{"compound": "Ba2Au3Sb3O8", "space_group": "R32", "system": "at 5 GPa", "method": "PBE", "D(E) averaged from about 0.4 eV below to about 0.4 eV above E_F [states/eV per atom]": 0.362}
{"compound": "monoclinic Al₃Ga₃N₄P₂", "space_group": "Cm, #8", "system": "ε_biax = -3.6% in the (001) plane", "method": "PBEsol", "first-shell Al bond distance (max.) [Å]": 1.957, "strain perpendicular to the (001) plane [%]": 3.135}